First-principles data

AlPSe2S2 (space group P222) by HSE06 → calculated electronic band gap 2.50 eV
thallous sulfide (Tl$_2$S) (space group P6$_3$/mmc) by HSE06 → calculated electronic band gap 0.15 eV; vs experiment: Tl2S (R-3): band gap = 1.2 eV
Bi2Te3-type In2Te3 (space group R-3m), no spin by r2SCAN+rVV10 → calculated electronic band gap 0.00 eV; vs experiment: In2Te3 (α, F-43m): band gap = 1.1 eV (298 K)
O$_4$Sr$_2$ (space group C2/m) by r2SCAN → calculated electronic band gap 0.13 eV
Cl$_6$Cu$_2$Re (space group P-3) by HSE06 → calculated electronic band gap 2.18 eV
CaIn2TiO6 (space group Pca21) by r2SCAN → calculated electronic band gap 3.14 eV
Cd$_2$InNaS$_4$ (space group R32) by HSE06 → calculated electronic band gap 2.54 eV
GdAG (Gd$_3$Al$_5$O$_{12}$) (space group P-3m1) by HSE06 → calculated electronic band gap 4.98 eV; vs experiment: Gd3Al5O12 (garnet, Ia-3d): optical gap = 5.87 eV (UV/vis absorption)
F$_4$N$_2$NiO$_2$ (space group Pnnm) by r2SCAN+rVV10 → calculated electronic band gap 0.83 eV
O$_5$Sr$_3$Zr (space group P1) by r2SCAN → calculated electronic band gap 4.02 eV
iron trifluoride (FeF$_3$) (space group I-4) by r2SCANh → calculated electronic band gap 2.38 eV
TaNbGa2As6 (space group Cm), no spin by r2SCAN+rVV10 → calculated electronic band gap 0.00 eV
Al$_2$Be$_6$O$_9$ (space group P-31m) by r2SCAN → calculated electronic band gap 7.69 eV
Zn11Cr4TiN16 (space group P-4) by PBEsol → calculated electronic band gap 0.00 eV
BaGe$_2$HgO$_6$ (space group P2$_1$/c) by r2SCAN → calculated electronic band gap 2.50 eV
MgN$_2$OSc$_2$ (space group P2$_1$/m) by HSE06 → calculated electronic band gap 2.39 eV
CuS$_4$SbTi (space group Pnma) by r2SCAN+rVV10 → calculated electronic band gap 0.65 eV
CuLiMn$_3$Te$_4$ (space group Pna2$_1$) by HSE06 → calculated electronic band gap 1.23 eV
HgMg$_2$Te$_4$Zn (space group I-4) by r2SCAN+rVV10 → calculated electronic band gap 1.74 eV
BF$_6$Rh (space group P-1) by r2SCAN → calculated electronic band gap 1.38 eV
B$_6$W (space group P-1) by r2SCAN → calculated electronic band gap 0.00 eV
potassium arsenide (K$_3$As) (space group P6$_3$/mmc) by G0W0 with spin-orbit coupling → calculated electronic band gap 0.97 eV
tetragonal thallium indium ditelluride (space group I4/mcm) by DD-r2SCANH with spin-orbit coupling → calculated electronic band gap 0.98 eV; vs experiment: band gap = 0.86 eV (indirect)
MgGa2SnO6 (space group P-1) by r2SCAN → calculated electronic band gap 2.67 eV
F$_2$RuS (space group P3$_1$21) by r2SCAN+rVV10 → calculated electronic band gap 0.19 eV
LaN$_4$Ta$_5$ (space group I-4m2) by r2SCAN → calculated electronic band gap 0.00 eV
CuMg$_4$O$_{10}$V$_2$ (space group P1) by HSE06 → calculated electronic band gap 2.64 eV
Zn2Sn2As3P (space group P2221) by r2SCAN+rVV10 → calculated electronic band gap 0.59 eV
Fr4Sr3CaBi4 (space group Pm) by HSE06 with spin-orbit coupling → calculated electronic band gap 0.81 eV
Ca$_2$O$_8$Tc$_3$ (space group C2/m) by HSE06 → calculated electronic band gap 3.12 eV
Ag3AlGe2 (space group Pmma) by r2SCAN → calculated electronic band gap 0.00 eV
Co$_4$MnPbY$_{12}$ (space group Immm) by r2SCAN → calculated electronic band gap 0.00 eV